Calculated properties

| crystal | symmetry | system | functional | remark | result |
|---|---|---|---|---|---|
| N on Si's site near the interface of pseudomorphic Si0.75Ge0.25 on Si(001) | - | 3.1 Å deep in Si0.75Ge0.25, measured from interface 1, 4-fold coordinated by Si | HSE06 | one site in one model; this method missed its lab check | vertical CTL from q = 0 to q = -1 with respect to the Si0.75Ge0.25 VBM 0.79 eV; Franck-Condon relaxation energy in charge state -1 after the vertical transition from 0 0.20 eV; vertical CTL from q = -1 to q = 0 with respect to the Si0.75Ge0.25 VBM 0.29 eV; Franck-Condon relaxation energy in charge state 0 after the vertical transition from -1 0.30 eV; ΔQ (0/-1) 2.3 amu^½ Å |
| Ru2Al3 | I4/mmm | silicon diffusion via vacancies, substitutional on the Al site, paired with an Al vacancy, chemical potentials limited by the elemental phases or spontaneous vacancy formation, competing compounds neglected | r2SCAN | this method missed its lab check; diffusion in real samples may be far faster | Ea for diffusion, equilibrium cv, Ru-rich 3.17 eV; Ea for diffusion, equilibrium cv, Al-rich 4.44 eV |
| TaN | P-62m | In migration by the interstitial mechanism | PBEsol on r2SCAN geometries | not checked against measurements | migration energy along [001] 2.70 eV; Em (3D) 3.24 eV |
| wurtzite gallium nitride | - | manganese-boron pair (Mn_Ga–B_Ga), charge 0, C1 symmetry, local vibrational mode: the 2nd highest of 9 | r2SCAN | may lie within the host's longitudinal optical band | harmonic vibrational frequency shift on substituting ¹⁰B for the defect's ¹¹B 14.4 cm-1 |
| alpha-quartz germanium dioxide | - | aluminum-aluminum pair (Al_Ge–Al_Ge), charge -1, spin 1/2, about C1 symmetry, nucleus: Ge with 4 O at 1.70 to 1.75 Å, 4.35 Å from the atom with the most spin | PBEsol on HSE06 geometries | - | e²qQ/h of ⁷³Ge 26.0 MHz; net unpaired spin inside the atomic Voronoi polyhedron 0.000 electrons |
| interstitial Ni in amorphous La2Si2O7 | - | charge state 0, averaged over the lowest-energy site in each cell | r2SCAN | a learned potential made the glass | Bader partial charge of nickel 0.18 e; N↑ − N↓ 0.0 Bohr magnetons |
| bare Al(111) surface | - | ordered monolayer of the phosphonic acid C6H6F9O3P (R-PO(OH)2 → RPO3H* + ½ H2, R = 1H,1H,2H,2H-perfluorohexyl), molecules packed at 3.63 per nm², 1 to a cell | optB88-vdW on rev-vdW-DF2 geometries | this kind of calculation missed its lab check; such changes were mostly too negative; noisy by about 0.05 eV; a thicker slab binds a little more weakly | Φ_coated − Φ_uncoated -0.02 eV |
| a single Cu adatom on Ni(111) under 1.5% of biaxial tension | - | - | r2SCAN+rVV10 | this method missed its lab check on metal adatoms | atomic adsorption energy with respect to the isolated atom (negative means binding) -3.360 eV |
| As substituting for Si at the Σ3 (112)[1-10] symmetric tilt grain boundary in diamond-cubic Si | - | most stable site, charge 0, one solute atom per 1.45 nm² | r2SCAN | a carrier is delocalized, so it depends on the cell's size | smallest As-Si spacing around the As solute 2.36 Å; atoms-in-molecules (AIM) charge of the As solute atom -1.29 e; μ_Hirshfeld(As solute) 0.01 Bohr magnetons; As solute Voronoi volume 20.0 Å^3 |
| zircon (ZrSiO4) | - | hydrogen-lanthanum pair (H_i–La_Zr), charge +2, spin 1, about C1 symmetry, nucleus: Si with 4 O at 1.60 to 1.64 Å, 1.64 Å from the atom with the most spin | HSE06 | the defect's images may have set the spin's place; the isotropic part lacks core polarization | Fermi-contact hyperfine coupling a for silicon-29 14.5 MHz; ²⁹Si anisotropic HFCC A_aniso (A∥ = A_iso + 2A_aniso) -0.32 MHz |
| the second transition state in the aqueous cleavage of the Si-H bond of Si(SiH3)F2-H (a cluster model of silicon) by acid hydrolysis with H3O⁺ | - | 3 further explicit waters, etchant at 1 mol/L, associative path; at this point: H transfer | B3LYP-D4/C-PCM | - | Si-H bond distance (bond to the leaving group) 1.477 Å; magnitude of the imaginary frequency ν‡ 178 cm-1 |
| amorphous InGaZnO_x (In/Ga/Zn molar ratio 1/4/1) | - | O atom (bonded to 2 Ga and 1 Zn at 1.82 to 1.95 Å), pristine, quenched model 4 | r2SCAN | such values missed their lab check; a learned potential made the glass | ¹⁷O quadrupolar coupling constant C_Q 4.71 MHz; asymmetry parameter η of the electric field gradient tensor 0.40 |